First-principles data

Formula & Symmetry & Case & Functional & Remark & Result \\
\hline
K4H2ClBr & P2/m & at 6 GPa & r2SCAN & - & lowest optical phonon at the zone centre (negative if imaginary) 45.72 cm⁻¹; mean electronic relative permittivity 2.679; long-wavelength refractive index (mean over directions) 1.637 \\
Ta6O & C2/m & +2.4% biaxial strain in the (001) plane & optB88-vdW & - & density of states within about 0.2 eV of the Fermi level 0.534 states/eV per atom \\
TaNiB (tantalum nickel boride) & Cmcm & - & BEEF-vdW & - & density of states within about 0.2 eV of the Fermi level 0.345 states/eV per atom \\
ordered Cd₀.₂₅Mg₀.₇₅Se₀.₇₅Te₀.₂₅ & R3m & - & mTASK & - & mean electron mass 0.27 m_e \\
YO₂ (yttrium oxide) & C2/m & - & HSE06 & doubtful: it includes the strain energy of another functional's geometry & energy of formation -3.15 eV/atom \\
AlB2-type TiB₂ & - & uniaxially strained by -0.75% along [112̄0] & r2SCAN+rVV10 & - & density of states within about 0.2 eV of the Fermi level 0.130 states/eV per atom; energy relative to the unstrained cell 1.041 meV/atom; uniaxial stress, positive in tension -5.019 GPa \\
intermetallic Rh₂CuIn₃ & Cmmm & - & r2SCAN & - & density of states within about 0.2 eV of the Fermi level 0.418 states/eV per atom \\
CaMnSi₂O₆ & R3̄ & - & SevenNet-l3i5 (machine-learned potential) & - & lowest optical phonon at the zone centre (negative if imaginary) 125.4 cm⁻¹ \\
intermetallic Mo₂Co₃Pt & P6̄m2 & - & EAM (force field) & - & lowest optical phonon at the zone centre (negative if imaginary) 42.84 cm⁻¹ \\
Zr₃Ti₂NbN₆ (zirconium titanium niobium nitride) & P3m1 & - & MACE-MPA-0 (machine-learned potential) & - & elastic constant C44 148.5 GPa; Poisson's ratio (Hill average) 0.301; longitudinal speed of sound in a polycrystal 7.903 km/s; transverse speed of sound in a polycrystal 4.216 km/s; elastic Debye temperature 628.0 K \\
ReAlPb & I4mm & - & SOGGA & - & volume 17.2 Å³/atom \\
GaAl₂P₂Sb & I4̄m2 & - & r2SCAN & - & mean electron mass 0.35 m_e \\
CaAg₂Ge₂ (calcium silver germanide) & I4/mmm & uniaxially strained by -1% along [110] & PBEsol & - & lowest optical phonon at the zone centre (negative if imaginary) 63.87 cm⁻¹ \\
Mg₂CdSe₂Te & Cmc2₁ & - & PET-OMat-S (machine-learned potential) & - & energy of formation -0.95 eV/atom \\
intermetallic TaMo & C2/m & - & PBEsol & - & density of states within about 0.2 eV of the Fermi level 0.635 states/eV per atom; Drude plasma energy (mean over directions) 6.663 eV; resistivity times mean free path, ρλ (mean over directions) 7.888 10⁻¹⁶ Ω m² \\
Nb₆RuAlC₄ (niobium ruthenium aluminum carbide) & P6̄m2 & - & PET-MAD-S 1.6 (machine-learned potential) & - & lowest optical phonon at the zone centre (negative if imaginary) 47.21 cm⁻¹ \\
intermetallic AuAg₂In & I4̄m2 & - & r2SCAN & - & lowest optical phonon at the zone centre (negative if imaginary) 79.21 cm⁻¹; resistivity from phonons at 300 K (in the basal plane) 6.575 μΩ cm; resistivity from phonons at 300 K (along c) 5.955 μΩ cm; electron-phonon coupling constant λ 0.377; electrons' mean free path at 300 K 14.90 nm \\
In2CoNiSb2 & R3m & +1% biaxial strain in the (10-10) plane, other dimensions held & N12 & - & theoretical band gap 0.00 eV \\
2H-AgAlO₂ & - & (112̄0) biaxial strain, ε∥ = +1.5%, ε⊥ = 0 & r2SCAN+D3(BJ) & - & energy relative to the unstrained cell 7.209 meV/atom; mean in-plane stress, positive in tension 6.801 GPa \\
ordered CdSn₀.₅Si₀.₅As₂ & I4̄ & - & r2SCAN+D3(BJ)-ATM & - & mean electron mass 0.05 m_e \\
AuSnSb₂ (gold tin antimonide) & Cmmm & - & mBEEF & - & volume 25.1 Å³/atom \\
Ti4NbCo & P4/mmm & +4.5% shear strain between [001] and [100] & MACE-MPA-0 (machine-learned potential) & - & energy relative to the unstrained cell 3.046 meV/atom; shear stress 1.412 GPa \\
ordered Ge₀.₅Sn₀.₅S & Amm2 & - & DD-r2SCANH & - & theoretical band gap 0.73 eV \\
B₂NP & P3m1 & under biaxial strain of +2% in the (101̄0) plane & HSE06 & - & theoretical smallest direct gap 1.557 eV; energy relative to the unstrained cell 12.80 meV/atom; mean in-plane stress, positive in tension 11.56 GPa \\